Computed values

Compound & Space group & Case & Method & Remark & Result \\
\hline
SnPtNi$_{6}$ & P4/mmm, no. 123 & - & DFT-PBEsol & doubtful: two programs disagree under PBEsol & refractive index at 589 nm 2.206 \\
Nb5Mn3 & P4/mmm & - & DFT-PBEsol & doubtful & refractive index at 589 nm 4.338; extinction coefficient at 589 nm 5.041 \\
TiMn4Al & F-43m & - & DFT-PBEsol & - & refractive index at 589 nm 3.147; refractive index at 193 nm 1.057 \\
V$_{5}$MoSi$_{2}$ & P$\bar{4}$m2, no. 115 & - & DFT-PBEsol & doubtful & refractive index at 589 nm 3.726; extinction coefficient at 589 nm 3.554; extinction coefficient at 193 nm 2.178 \\
W$_{5}$Mo$_{7}$ & P2/m, no. 10 & - & DFT-r2SCAN & doubtful: two programs disagree under PBEsol & refractive index at 589 nm 3.828; extinction coefficient at 589 nm 3.744; extinction coefficient at 193 nm 3.398 \\
B19 TiPt & Pmma & - & DFT-PBEsol & doubtful: two programs disagree under PBEsol & refractive index at 589 nm 3.368 \\
W$_{3}$ReMn$_{8}$ & P3m1, no. 156 & - & DFT-r2SCAN & - & refractive index at 589 nm 2.905; refractive index at 193 nm 0.994 \\
HfZrMoSe6 & R3 & - & rev-vdW-DF2 & doubtful & refractive index at 589 nm 2.323; extinction coefficient at 589 nm 1.633 \\
ordered SrMgSi$_{0.5}$Ge$_{0.5}$ & Pmc2$_{1}$, no. 26 & - & DFT-HSE06 & doubtful & refractive index at 589 nm 4.852 \\
CuVO$_{3}$ & Im$\bar{3}$, no. 204 & +1.6% (111) biaxial strain & DFT-PBEsol & - & refractive index at 589 nm 1.684; refractive index at 193 nm 1.809; extinction coefficient at 193 nm 1.093 \\
ordered Hf$_{0.5}$Zr$_{0.5}$GeO$_{4}$ & P$\bar{4}$2m, no. 111 & - & DFT-PBEsol & doubtful: two programs disagree under PBEsol & refractive index at 589 nm 2.526 \\
Sr2FeAsO6 & I4/m & no spin & DFT-PBEsol & - & refractive index at 589 nm 1.532; refractive index at 193 nm 1.889 \\
FePdP & P4/nmm, no. 129 & - & DFT-r2SCAN & doubtful: two programs disagree under PBEsol & refractive index at 589 nm 3.256; extinction coefficient at 589 nm 2.365 \\
SrCoHgGa$_{2}$ & P4/mmm, no. 123 & - & revTPSS & doubtful & refractive index at 589 nm 4.043 \\
ordered Ba$_{0.5}$Sr$_{0.5}$SbO$_{3}$ & Cm, no. 8 & - & DFT-PBEsol & doubtful: two programs disagree under PBEsol & refractive index at 589 nm 2.636 \\
ordered HfS$_{0.5}$Se$_{0.5}$Te & Pmm2, no. 25 & - & HLE17 & doubtful & refractive index at 589 nm 3.571 \\
ReFe$_{4}$Co$_{4}$Ni & P4mm, no. 99 & - & DFT-r2SCAN & doubtful & refractive index at 589 nm 3.321; extinction coefficient at 589 nm 3.681 \\
In$_{5}$Bi$_{3}$S$_{3}$ & Pmm2, no. 25 & - & AK13 & doubtful & refractive index at 589 nm 3.425 \\
CuAu-type NbIr & - & +1% axial strain in the [001] direction & DFT-r2SCAN & doubtful: two programs disagree under PBEsol & refractive index at 589 nm 4.604; extinction coefficient at 589 nm 3.127 \\
Zr$_{3}$Ru & Pm$\bar{3}$n, no. 223 & - & DFT-r2SCAN & doubtful: two programs disagree under PBEsol & refractive index at 589 nm 3.770; extinction coefficient at 589 nm 4.633 \\
Hf$_{2}$TiSe$_{3}$Te$_{3}$ & P3m1, no. 156 & - & MS-PBEl & - & refractive index at 589 nm 3.070; refractive index at 193 nm 1.833; extinction coefficient at 193 nm 1.724 \\
WMn$_{2}$Ge & P4/mmm, no. 123 & - & DFT-r2SCAN & doubtful: two programs disagree under PBEsol & refractive index at 589 nm 4.902; extinction coefficient at 589 nm 4.201 \\
Sn$_{2}$MgO$_{3}$ & Pmn2$_{1}$, no. 31 & +2% (001) biaxial strain & MVS & doubtful & refractive index at 589 nm 2.769 \\
Mn$_{2}$Au$_{5}$ & C2/m, no. 12 & ISPIN = 1 & DFT-PBEsol & doubtful: two programs disagree under PBEsol & refractive index at 589 nm 2.817; refractive index at 193 nm 1.254 \\